Zn<sub>2</sub>NiTa<sub>2</sub>O<sub>8</sub> [C2/c, #15] by r²SCAN (remark: the magnetic order is undecided) → net moment 0.2 μB per atom
Ba<sub>7</sub>Ti<sub>2</sub>Nb<sub>4</sub>O<sub>21</sub> [R-3m, #166] by r²SCAN → net moment 0.0 μB per atom
Ag2BeGeO4 [Pc] by r²SCAN → net moment 0.0 μB per atom
PbTiO<sub>4</sub> [I4<sub>1</sub>md, #109] by r²SCAN → net moment 0.0 μB per atom
Ba2ZnSi2O7 [P-421m] by r²SCAN+U → net moment 0.0 μB per atom
Sc<sub>3</sub>PdGa<sub>3</sub> [Cmcm, #63] by r²SCAN → net moment 0.0 μB per atom
hexagonal Co₄TbB [P6/mmm, #191] by r²SCAN (remark: 4f moments left out; the magnetic order is undecided) → net moment 0.7 μB per atom [experiment: saturation moment per atom = 0.862 μB (CeCo4B type, 4.2 K)]
wurtzite HgSe [P63mc] by r²SCAN → net moment 0.0 μB per atom
Nd<sub>2</sub>Pd<sub>2</sub>O<sub>5</sub> [P4<sub>2</sub>/m, #84] by r²SCANh (remark: 4f moments left out) → net moment 0.0 μB per atom
Zn2GeS4 [I-4] by r²SCAN+rVV10 → net moment 0.0 μB per atom
B20 RuGe by GGA-PBEsol → net moment 0.0 μB per atom
RbAsF<sub>6</sub> [R-3, #148] by r²SCAN+rVV10 → net moment 0.0 μB per atom